| compound | symmetry | theory | result | measured |
|---|---|---|---|---|
| B-Ta2O5 | C2/c | r2SCAN+rVV10 | theoretical density 8.87 g/cm^3; ΔE vs. competing phases -132 meV atom⁻¹; E_coh per atom 7.55 eV atom⁻¹ | Ta2O5 (orthorhombic): density 8 g/cm³; Ta2O5 (phase not stated): cohesive energy 7.16 eV per atom (atomization enthalpy at 298 K, from measured heats, thermochemical cycle) |
| scandium aluminum niobium telluride ScAlNb2Te6 | P3m1 | r2SCAN+rVV10 | theoretical density 6.04 g/cm^3; ΔE vs. competing phases 60 meV atom⁻¹; E_coh per atom 4.38 eV atom⁻¹; Fermi-level density of states 0.11 per eV per atom | - |
| magnesium scandium selenide Mg2Sc2Se5 | C2/m | r2SCAN+rVV10 | theoretical density 4.42 g/cm^3; ΔE vs. competing phases 9 meV atom⁻¹; E_coh per atom 4.58 eV atom⁻¹ | - |
| tin vanadium oxide SnV2O5 | Cc | r2SCAN+U+rVV10 | theoretical density 5.61 g/cm^3; ΔE vs. competing phases 53 meV atom⁻¹ | - |